DFT results

* Cu2HgSiSSe3 in Cm: MS-PBEl (remark: doubtful: it includes the strain energy of another functional's geometry) enthalpy of formation -0.25 eV/atom
* ZnCu2Al2Te6 in P1: DFT-r2SCAN enthalpy of formation -0.35 eV/atom
* Mg2GaAl3O8 in R3m: BEEF-vdW (remark: doubtful: it includes the strain energy of another functional's geometry) enthalpy of formation -2.82 eV/atom
* Sr3CaCd4P6 in Cm: PET-OMAD-S (machine-learned potential) enthalpy of formation -0.74 eV/atom
* CaPtO3 in P6322: optB88-vdW (remark: doubtful: it includes the strain energy of another functional's geometry) enthalpy of formation -1.79 eV/atom
* HfCo2Al5 in I4/mmm: DFT-PBEsol enthalpy of formation -0.52 eV/atom
* In3Ga3STe5 in Cm, sheet, 1 layer: SOGGA (remark: doubtful: it includes the strain energy of another functional's geometry) enthalpy of formation -0.26 eV/atom
* MgCu2SnTe4 in P-42m: PET-OMAD-S (machine-learned potential) enthalpy of formation -0.25 eV/atom
* Ru2RhPt in P4mm: OFR2 (remark: doubtful: it includes the strain energy of another functional's geometry) enthalpy of formation 0.00 eV/atom
* ScAlGa2Nb4O16 in P1: DFT-r2SCAN enthalpy of formation -2.93 eV/atom
* Pt2NiPdS8 in P-1: r²SCAN+D3(BJ) enthalpy of formation -0.44 eV/atom
* CaTi2Ir3 in P4/mmm: DFT-PBEsol enthalpy of formation -0.71 eV/atom